Compound & Symmetry & System & Functional & Remark & Result \\
\hline
ZrCuAl$_{2}$ & P4/nmm, No. 129 & - & PET-OMat-S (machine-learned potential) & - & shear modulus (Hill average) 51.48 GPa; Young's modulus (Hill average) 131.2 GPa; elastic constant C11 152.2 GPa; elastic constant C12 80.29 GPa; elastic constant C13 70.15 GPa; elastic constant C33 132.7 GPa \\
ordered Ge$_{0.5}$Si$_{0.5}$O$_{2}$ & P2$_{1}$, No. 4 & +1.5% uniaxial strain along [100] & MACE-MPA-0+D3(BJ) (machine-learned potential) & - & volume 15.8 Å³/atom \\
SrMgO$_{2}$ & Pnma, No. 62 & - & DFT (PBEsol) & doubtful: this method may have relaxed the cell to another structure than the given one & volume 13.2 Å³/atom \\
ordered Ga$_{0.8}$Al$_{0.2}$As & R3m, No. 160 & - & GFN1-xTB (tight binding) & - & bulk modulus 57 GPa \\
CuTi$_{4}$AlSe$_{8}$ & F$\bar{4}$3m, No. 216 & - & PET-OMat-S (machine-learned potential) & without LO-TO splitting & highest zone-center phonon 328 cm-1 \\
MoPb2 & P6222 & - & DFT (PBE) & without LO-TO splitting & highest zone-center phonon 150 cm-1 \\
magnesium tin nitride & R3m, No. 160 & - & DFT (PBEsol) & - & elastic constant C44 43.96 GPa; Poisson's ratio (Hill average) 0.302; longitudinal speed of sound in a polycrystal 6.241 km/s; transverse speed of sound in a polycrystal 3.321 km/s; elastic Debye temperature 457.7 K \\
ordered Si$_{0.3}$Ge$_{0.7}$ & Cm, No. 8 & - & GFN1-xTB (tight binding) & - & elastic Debye temperature 344.8 K \\
GaAlSb2 & R3m & +1.5% biaxial strain in the (0001) plane, other dimensions held & DFT (PBE) & - & lowest optical phonon at the zone centre (negative if imaginary) 46.82 cm⁻¹ \\
ordered Si$_{0.5}$Ge$_{0.5}$ & Cm, No. 8 & +3% uniaxial strain along [100] & DFT (PBEsol) & - & energy relative to the unstrained cell 9.944 meV/atom; uniaxial stress, positive in tension 4.572 GPa \\
Hf4Nb & P-3m1 & at 2 GPa & DFT (LDA) & - & density of states within about 0.2 eV of the Fermi level 0.917 states/eV per atom \\
Fe$_{2}$Ru$_{3}$Ni$_{3}$ & Pmmm, No. 47 & - & PET-OMat-S (machine-learned potential) & - & volume 12.2 Å³/atom \\
In3Ga3N2As4 & Pm & - & DFT (PBEsol) & - & mean distance from the N site to its 4 nearest neighbours 2.169 Å \\
TiAlO3 & R32 & - & SevenNet-0 (machine-learned potential) & - & shear modulus (Hill average) 96.08 GPa; Young's modulus (Hill average) 248.8 GPa; elastic constant C11 332.6 GPa; elastic constant C12 145.9 GPa; elastic constant C13 134.2 GPa; elastic constant C33 326.3 GPa \\
defect chalcopyrite zinc gallium selenide & I$\bar{4}$, No. 82 & +2% biaxial strain in the (001) plane & DFT (PBEsol) & - & lowest optical phonon at the zone centre (negative if imaginary) 76.89 cm⁻¹; mean electronic relative permittivity 7.918; long-wavelength refractive index (mean over directions) 2.814 \\
KAuO & P6$_{3}$/mmc, No. 194 & - & DFT (PBEsol) & - & volume 19.3 Å³/atom \\